At the r²SCAN level, the Ru₃Mg/amorphous Al₂O₃ interface (remark: a learned potential made the glass) shows a Φm of the separated electrode of 3.357 eV and a work of adhesion Wad for rigid separation of 2.010 J m-2.
At the r²SCAN level, the NiPt/amorphous ZrO₂ interface (remark: a learned potential made the glass) shows a Φm of the separated electrode of 4.812 eV and a work of adhesion Wad for rigid separation of 1.805 J m-2.